Compound; Symmetry; System; Method; Remark; DOS within ~0.4 eV of EF [states/eV per atom]
MoTaS3Se; P3m1; I substituting for Se, 1 in 4; r²SCAN+rVV10; -; 0.353
Pt3Ga7; No. 229; point defect Pt_i^×, periodic cell with 40 atoms; r²SCAN; -; 0.251
ordered Zr0.25Ti0.75Si0.75Ge0.25; No. 6; at a (001) biaxial strain of +2.4%, indices referred to the ordered structure's axes; PBEsol; -; 0.449
TiNbB2; No. 38; point defect v_B^× (site 2 of 2), periodic cell with 28 atoms; AM05; -; 0.475
TaWMo2Se8; No. 25; point defect Ta_Mo^× (site 2 of 2), periodic cell with 24 atoms; optB88-vdW; doubtful; 0.404
InGaSb2; Cm; Te substituting for Sb (next to 1 Ga and 3 In), under +2% of biaxial strain in the (11-20) plane ({110} on the underlying cubic axes), 1 in 18; PBEsol; -; 0.114
HfNbCN; No. 160; -; LDA; -; 0.321
Si2CGe; No. 31; point defect B_C, 25% B substitution; GFN1-xTB (tight binding); -; 0.115